DFT results

Q: What does r2SCAN+rVV10 give for Tl$_{3}$Ce$_{3}$NpSe$_{8}$ (thallium cerium neptunium selenide) in R-3m, No. 166?
A: The magnetic polarization J is 0.14 T.

Q: What does r2SCAN+U give for the magnesium chromium plutonium oxide MgCrPuO6 in P-31c, #163?
A: The magnetic polarization J is 0.47 T.

Task: estimate the r2SCAN result for intermetallic SrNiZn$_{2}$Ga in P4/mmm, No. 123.
Answer: magnetic polarization J 0.025 T and degree of spin polarisation at the Fermi energy 14 %

Q: What does r2SCAN+U give for BiFe2SnO6 in P1?
A: The magnetic polarization J is 0.095 T.